Simulation summary

compound & symmetry & theory & remark & formation energy [eV/atom] \\
\hline
Ag3Zn3Pd2La4 & Fmm2, no. 42 & HSE06 hybrid DFT & - & -0.54 \\
MoW2S5Te & P3m1, no. 156 & HSE06+D3(BJ) & doubtful: it includes the strain energy of another functional's geometry & -0.78 \\
ZnSn2HgTe4 & C2/m, no. 12 & r2SCAN+SOC & doubtful: it includes the strain energy of another functional's geometry & -0.20 \\
Ti2ZrScAs2 & I4mm, no. 107 & MACE-MPA-0 (machine-learned potential) & - & -1.00 \\
PbPtF6 & R-3, no. 148 & r2SCAN meta-GGA & - & -1.97 \\
V2CGa MAX phase & - & SCAN & doubtful: it includes the strain energy of another functional's geometry & -0.59 \\
Ga5AlP4As2 & Pmm2 & GGA-PBEsol & - & -0.40 \\
SnAgBa & P-6m2, no. 187 & GGA-PBEsol & - & -0.51 \\
Zn6CuFe & P4/mmm, no. 123 & HSE06 hybrid DFT & not the ground state & -0.01 \\
RbCdTlCl6 & P312 & r2SCAN+SOC & - & -1.37 \\
Cu7FeCo2 & Pm, no. 6 & PET-OMat-S (machine-learned potential) & - & 0.07 \\
NbVC2 & P-6m2, no. 187 & HSE06 hybrid DFT & - & -0.41 \\